Simulation summary

compound & symmetry & system & theory & remark & result & measured \\
\hline
(001)-oriented TiGe$_2$O$_6$ surface & No. 5 & slab thickness = 11.6 Å & GGA-PBEsol & - & valence band maximum below the vacuum level 8.35 eV & - \\
InB3P2Sb2 & R3m & (11-20) surface, 3.7 Å film & r²SCAN & - & average distance from each atom to its closest neighbor 2.070 Å; slab thickness between the outermost nuclei 2.671 Å; shortest interatomic distance 1.861 Å & - \\
SnSi$_4$C$_5$ & No. 156 & neutral point defect V$_{\mathrm{Si}}$ (site 1 of 4), 30-atom cell, chemical potentials of the pure elements & GGA-PBEsol & - & formation enthalpy 7.34 eV & - \\
Al$_4$Te$_2$SeS & - & nanosheet & r²SCAN & doubtful: the cell and its end members may not have kept one structure & E$_{mix}$ (reference: Al$_2$TeSe and Al$_2$TeS sheets of the same type) -0.893 meV per atom & - \\
LiNbO3 & C2/c & (001) surface, 14.7 Å film & GGA-PBEsol & - & valence band maximum below the vacuum level 6.26 eV & - \\
(010)-oriented Fe$_3$NiSi$_2$ surface & No. 38 & slab thickness = 7.8 Å & r²SCAN & doubtful: it includes the strain energy of another functional's geometry & E$_{surf}$ 1.45 J/m^2 & - \\
Ag$_5$CuSn$_2$ & No. 6 & - & GGA-PBEsol & - & unit-cell edge length a 5.037 Å; b lattice parameter 4.679 Å; c lattice constant 5.935 Å & - \\
(110)-oriented delta-titanium mononitride surface & - & slab thickness = 17.8 Å & GGA-PBE & doubtful: it includes the strain energy of another functional's geometry & E$_{surf}$ 2.65 J/m^2 & - \\
TiPtS3Te & - & sheet & WC & doubtful & vacuum work function 4.51 eV & - \\
ScGaS$_3$ & No. 156 & nanosheet, 1L & DFT-LDA & - & E$_f$ -1.43 eV per atom & - \\
ZrSnS$_2$Se$_2$ & No. 10 & nanosheet, 1L & rVV10 & - & average DOS within approximately ±0.2 eV of the Fermi level 0.162 states/eV per atom & - \\
(11$\bar{2}$0)-oriented B$_2$NP surface & No. 160 & slab thickness = 4.4 Å & revPBE & - & vacuum work function 5.41 eV & - \\
brucite-type H$_2$NiO$_2$ & - & nanosheet, 4 layers thick & LDA+U & - & maximum spin magnetic moment on a single atom 1.701 μB & - \\
V2Cl3Br3 & - & S substituting for Cl in a sheet, 16.7% S & LDA+U & - & net spin magnetic moment per cell 7 μB; maximum spin magnetic moment on a single atom 1.935 μB & - \\
V$_3$B$_4$ & No. 71 & - & MACE-MPA-0 (machine-learned potential) & - & E$_f$ -0.82 eV per atom & formation enthalpy = -486.6 kJ/mol (298 K) \\
(110)-oriented zinc-blende aluminum arsenide surface & - & slab thickness = 18.1 Å & r²SCAN & - & electron affinity χ 4.38 eV & AlAs (zincblende, F-43m): electron affinity = 3.5 eV (298 K) \\